{"formula": "Rh", "sg": "Fm-3m", "case": "H migration by the interstitial mechanism, at the highest saddle for diffusion in three dimensions, H next to 3 Rh", "xc": "r²SCAN", "Bader charge on H [e]": -0.13, "Bader atomic volume of hydrogen [Å3]": 2.4}
{"formula": "wurtzite AlN with B on 16.7% of the cation sites, with the dopants filling whole columns along c", "case": "stress-free, Al40B8N48 cell", "xc": "r²SCAN+rVV10", "effective coordination number of aluminum": 4.0, "average bond distance of Al to its bonded neighbors [Å]": 1.879, "effective coordination number of boron": 3.9, "average bond distance of B to its bonded neighbors [Å]": 1.640, "effective coordination number of nitrogen": 3.6, "average bond distance of N to its bonded neighbors [Å]": 1.811}
{"formula": "HF-induced Si–N bond scission at the Si(OH)2-NH unit of the silicon nitride model ring Si(OH)2NH(SiH2NH) in water", "case": "3 additional explicit water molecules, 1 M etchant, direct pathway without adduct formation", "xc": "LC-ωPBE-D3(BJ)/SMD//B3LYP-D4", "remark": "this method missed its lab check; ωB97M-V's Si-N barriers are far below those from measured etch rates", "Gibbs free energy barrier at 25 °C (largest rise from the reactants or any preceding minimum, including off-path minima) [kJ mol⁻¹]": 56.5, "base-10 logarithm of the per-bond Eyring rate in s⁻¹ at 25 °C and an etchant concentration of 1 mol L⁻¹": 2.9}
{"formula": "amorphous In-Ga-Zn-O (In:Ga:Zn = 1:3:2)", "case": "O atom (bonded to 2 Ga and 1 Zn at 1.86 to 1.96 Å), defect-free quenched configuration #5", "xc": "r²SCAN", "remark": "such values missed their lab check; a learned potential made the glass", "NQCC C_Q for ¹⁷O [MHz]": 4.91, "quadrupolar asymmetry parameter η_Q": 0.53}